DFT results

## a free-standing (011) film of 8 cation layers cut from polar orthorhombic (Pca21) ZrO2, polar axis c, with 1 × (3 O replaced by 2 N) on each face per 38 Å² cell
one-shot HSE06 on r2SCAN+rVV10 orbitals and geometries results
remark: not checked against measurements; the bare film is only metastable
change in ionisation energy from the bare film (from the bulk band edge, mean of both faces): 0.46 eV

## unsupported 8-cation-layer (101) slab cleaved from ferroelectric o-Hf₀.₅Zr₀.₅O₂ (Pca21), polar axis along c, alternating Hf and Zr planes, 1 HF adsorbed per 37 Å² surface cell on each side
one-shot HSE06 on r2SCAN+rVV10 orbitals and geometries results
remark: not checked against measurements; the bare film is only metastable; it may have no barrier to the lower form; sensitive to the arrangement of H; only metastable
change in ionisation energy from the bare film (from the bulk band edge, mean of both faces): 1.14 eV